First-principles data

At the PBE0-D3(BJ)//ωB97X-D3(BJ) level, the dissociation of PO2F into PO2 and F in the gas phase (remark: not checked against measurements) shows a bond strength (BDE, 0 K) of 5.00 eV.
At the rev-vdW-DF2 level, CH3CCHCCH2 adsorbed on θ-CuAl2(001) with Al termination shows a net Bader charge of the adsorbate of -2.64 e, a ΔΦ upon adsorption (1 adsorbate per 1.46 nm²) of 0.14 eV and a highest harmonic vibrational frequency of the adsorbate of 2961 cm-1.
At the rev-vdW-DF2//r²SCAN+rVV10 level, the reaction Zr* + F* + H(Me2amd)(g) → Zr(Me2amd)* + HF(g) (Me2amd = N,N'-dimethylacetamidinate) at a top Zr atom (originally bonded to 6 F) on β-ZrF4 (-111) facet (surface unit cell of 1.80 nm²) (remark: not checked against measurements) shows a ligand-uptake reaction energy of -0.09 eV.
At the r²SCAN+rVV10 level, polar orthorhombic (Pca21) Hf0.5Zr0.5O2 with Ga on 6.25% of the cation sites and compensating vacancies on 1.56% of the O sites ((111) film at +2% biaxial strain, one quasi-random Hf15Zr15Ga2O63 cell) (remark: not checked against measurements) shows an a-axis lattice parameter of 5.295 Å, a b-axis lattice parameter of 5.059 Å and a unit-cell dimension along the c axis of 5.086 Å.
At the ωB97M-V//ωB97X-D3(BJ) level, the electron-induced heterolysis InF2(OH) → InF2⁺ + OH⁻ in the gas phase (remark: not checked against measurements) shows an Eth (thermochemical, 0 K) of 10.68 eV.
At the harmonic transition-state theory on optB88-vdW//rev-vdW-DF2 level, the reaction MoH2(cyclo[CCHCHCHCH])(Cp)* → MoH2(Cp)* + cyclo[CCHCHCHCH]* on Mo(110) (remark: the same calculation in rev-vdW-DF2 missed its lab check on barriers) shows a lg(k_fwd/s⁻¹) at 200 °C of 5.1, a lg(k_fwd/s⁻¹) at 300 °C of 6.5, a lg(k_fwd/s⁻¹) at 400 °C of 7.4 and a 300 °C reverse rate constant per site at unit coverages, log10(k/s⁻¹) of 6.9.
At the r²SCAN ΔSCF on r²SCAN+rVV10 geometries level, an O atom (in ClMoO2; bonded to Mo) of the adsorbed product of the step MoO2Cl2 → MoO2Cl* + Cl* on clean (010) surface of β-Ga2O3 (adsorption density 0.73 nm⁻²) (remark: not checked against measurements; the surface is metastable, as it has a lower form; the product may have lower forms) shows an O 1s binding-energy shift excluding final-state relaxation, relative to O bound to Mo in gaseous MoO2Cl2 of 0.37 eV.
According to r²SCAN+rVV10, the 180° domain wall on (100) in polar orthorhombic (Pca21) Hf0.5Zr0.5O2 (with the tetragonal pattern reversed and the polar layers in register, cations ordered in planes that alternate along b) has an average zirconium bond length within a domain of 2.159 Å, an average hafnium bond length within a domain of 2.144 Å, a Zr mean bond length (domain wall) of 2.181 Å, a Hf mean bond length (domain wall) of 2.147 Å, an avg. Hf bond length, DW migration TS of 2.140 Å and an avg. Zr bond length, DW migration TS of 2.166 Å.